{"formula": "amorphous SiO2 with 4.1 OH per nm²", "case": "reaction O-H* + HfCp2Cl2 → O-Hf(C5H5)2Cl* + HCl (HfCp2Cl2 = dichlorobis(cyclopentadienyl)hafnium), 1.45 nm² cell, gas at 10 Pa", "xc": "transition-state theory on r2SCAN+rVV10", "remark": "this method missed its lab check on sticking probabilities; a lower path may exist; one patch of a glass that a learned potential made; the adsorbed and transition states count from slightly different forms of the surface; the slab has a lower form", "log10 of the net rate per site in s⁻¹, ignoring competing reactions (150 °C)": 1.7, "log10 of the net rate per site in s⁻¹, ignoring competing reactions (250 °C)": 1.1, "log10 of the net rate per site in s⁻¹, ignoring competing reactions (350 °C)": 0.4, "log10 of the net rate per site in s⁻¹, ignoring competing reactions (450 °C)": -0.1}
{"formula": "a-InGaZnO4 (6.9 OH/nm²)", "case": "Ru atom (in a molecule with no bond to the surface; bonded to 10 C) of intact adsorbed Ru(EtCp)2, coverage 0.86 per nm²", "xc": "PBEsol ΔSCF on r2SCAN+rVV10 geometries", "remark": "not checked against measurements; one small patch, and a learned potential made the glass; the surface is metastable, as it has a lower form; less sure for a transition metal in a compound", "core-level Ru 3d5/2 binding-energy shift (relative to Ru bonded to 10 C in gaseous Ru(EtCp)2) [eV]": -0.38}
{"formula": "hydroxylated (-111) surface of monoclinic HfO2 with 2.3 terminal OH/nm² and 2.3 bridging OH/nm²", "case": "band of the bend of OH bonded to two Hf (mixed with the Hf-O stretch of OH bonded to two Hf; the 5th highest in wavenumber of 5 such; one mode per cell) at the reacting site after the step O-HfCl3* + H2O → O-HfCl2(OH)* + HCl (earlier: HfCl4 binds at O-H and loses Cl as HCl), 1.3 nm² cell", "xc": "rev-vdW-DF2", "remark": "not checked against measurements; the product may have lower forms", "infrared intensity (per cell, field normal to the surface) [km/mol]": 13}
{"formula": "c-Si", "case": "substitutional S dopant, net spin 1 μB at charge +1 and 0 μB at charge 0", "xc": "DFT-r2SCAN", "remark": "such values missed their lab check", "emission width at 0 K (electron capture at charge +1) [eV]": 0.06, "emission width at 0 K (hole capture at charge 0) [eV]": 0.06}
{"formula": "reaction Ru(Me-amd)2(CO)2(g) + 2 Al(CH3)3(g) → Ru(s) + 2 Al(Me-amd)(CH3)2(g) + C2H6(g) + 2 CO(g)", "case": "Me-amd: N,N'-dimethylacetamidinate", "xc": "rev-vdW-DF2", "remark": "this method missed its lab check, putting depositions too far uphill", "electronic reaction energy [eV]": -1.77, "reaction free energy with each gas at 1 bar (200 °C) [eV]": -2.93, "reaction free energy with each gas at 1 bar (300 °C) [eV]": -3.17, "reaction free energy with each gas at 1 bar (400 °C) [eV]": -3.40}